formula, symmetry, case, functional, remark, E_form [eV/atom]
Pb2SeSO6, Pm, -, DFT (PBEsol), -, -1.25
Sc4S3Se3, -, sheet, WC, doubtful: it includes the strain energy of another functional's geometry, -1.78
HfNbN2, P4/mmm, -, DFT (PBE), -, -1.47
ZrW3Si8, Cm, -, SevenNet-l3i5 (machine-learned potential), doubtful: it relaxed to a cell whose proportions differ from the given one's by over 8%, -0.32